Simulation summary

Formula, Space group, System, Method, Result
CdMgSSe, P3m1, "arsenic substituting for sulfur (site 3 of 3), 1 in 9", HSE12, calculated maximum gap around the Fermi energy 1.371 eV; calculated E_LUMO − E_HOMO 1.371 eV; M_tot per cell 1 μB; maximum atom-resolved spin moment 0.407 μB
InSbO3, R3m, -, HSE06, calculated maximum gap around the Fermi energy 4.095 eV; calculated E_LUMO − E_HOMO 4.095 eV